At the r2SCAN+rVV10 level, the band of the O-H stretch of OH bonded to Si (the higher in wavenumber of 2 such; one mode per cell) at the reacting site before the step La-O-H* + HfCl4 → La-O-HfCl3* + HCl (earlier: LaCp3 binds at O-H and loses Cp as CpH, then H2O replaces the grafted group's Cp with OH, releasing CpH (twice)) on (101) surface of α-cristobalite SiO2 with 4.9 Q³ silanols/nm² (cell covering 1.6 square nanometres) (remark: such values missed their lab check in r2SCAN+rVV10; other bonds also changed, which the equation doesn't show) shows a harmonic wavenumber of 3837 cm-1, an anharmonic wavenumber (Morse estimate) of 3652 cm-1 and a harmonic wavenumber with D in place of H of 2794 cm-1.